Computed values

orthorhombic Li₄CuNBrCl (space group Imm2)
functional: DFT-PBEsol
remark: doubtful
effective mass of electrons: 0.44 mₑ